compound & space group & system & method & remark & result \\
\hline
ZnSb2O6 & C2/m, #12 & - & DFT-HSE06 & - & shortest Zn nearest-neighbour distance 2.051 angstrom; distance from Zn to its farthest first-shell neighbor 2.051 angstrom \\
Sr4ZnCdO6 & C2/m & - & DFT-HSE06 & - & shortest Zn nearest-neighbour distance 1.905 angstrom; distance from Zn to its farthest first-shell neighbor 2.149 angstrom \\
Zn4SiGe3O12 & Cm & - & DFT-HSE06 & - & shortest Zn nearest-neighbour distance 1.950 angstrom; distance from Zn to its farthest first-shell neighbor 1.980 angstrom \\
FePt4Zn & P4/mmm, #123 & -4.5% isotropic strain within the (001) plane & DFT-PBEsol & doubtful & shortest Zn nearest-neighbour distance 2.621 angstrom \\
AuZn5 & P2_1/m, #11 & - & DFT-r2SCAN & - & shortest Zn nearest-neighbour distance 2.590 angstrom; distance from Zn to its farthest first-shell neighbor 3.019 angstrom \\
Cd2Hg2Zn4SeS7 & Pm, #6 & - & DFT-r2SCAN & - & shortest Zn nearest-neighbour distance 2.313 angstrom; distance from Zn to its farthest first-shell neighbor 2.492 angstrom \\